When AlH(EtCp) adsorbed on Al-terminated NiAl(100) is calculated with rev-vdW-DF2 (remark: an adsorbate's ring lies on the surface, and has nearly left its metal; some starts fell apart, so it may be short-lived), the net Bader charge on the adsorbate is -3.09 e, the work function change on adsorption (one adsorbate per 1.0 nm²) is -0.13 eV and the highest harmonic wavenumber of the adsorbate is 2998 cm-1.

When the reaction N-TaCl4* + H → N-TaCl3* + HCl (ligand's removal by a hydrogen atom; following N-H* + TaCl5 → N-TaCl4* + HCl; the grafted Ta is bonded to one N of the surface) on θ-TaN(0001), with a full layer of NH in the places of the next N (0.89 nm² cell) is calculated with rev-vdW-DF2//r2SCAN+rVV10 (remark: not checked against measurements; a structure isn't fully relaxed; its electronic state is in doubt), the overall barrier (largest rise from any state to a later one, desorption included) is 0.53 eV.